SCAN+rVV10 run on monoclinic TiHfS₄ [C2/m] finished: calculated smallest direct gap = 0.600 eV
HSE06 run on ZnSrAsF, (100)-oriented slab, around 8 angstroms thick, outermost arsenic swapped out for bismuth finished: calculated smallest direct gap = 0.734 eV
GW (G₀W₀@r2SCAN) run on Al2S3 [C2/m], (100) surface, 22.3 Å film finished: calculated smallest direct gap = 3.327 eV [observed: bulk Al2S3 (P61): band gap = 4.1 eV]
HSE06 run on trigonal Zn₃S₂Se (101̄0) surface [P31m], film thickness 11.5 Å finished: calculated smallest direct gap = 3.350 eV
HSE06 run on Cs3RbK2Sb2 [P3m1], (11-20) surface, 15.4 Å film finished: calculated smallest direct gap = 0.559 eV
N12-SX run on GeS2 [Fdd2] finished: calculated smallest direct gap = 3.754 eV
HSE06@PBE run on antimonselite (Sb₂Se₃) finished: calculated smallest direct gap = 1.290 eV [observed: smallest direct gap = 1.22 eV]
r2SCAN run on MgCN2 [Pnma], (010) surface, 4.9 Å film finished: calculated smallest direct gap = 3.726 eV
HISS run on trigonal In₃SeF₇ [P3m1], ultrathin sheet, 2-layer slab finished: calculated smallest direct gap = 4.571 eV
HSE06 run on BaMgF4, (010) film, about 7 Å thick finished: calculated smallest direct gap = 8.704 eV
HISS+SOC run on monoclinic AgTeI (100) surface [C2/m], film thickness 10.9 Å finished: calculated smallest direct gap = 1.065 eV
HSE06 run on orthorhombic Sn₃Si₆C (010) surface [Imm2], film thickness 3.9 Å finished: calculated smallest direct gap = 0.213 eV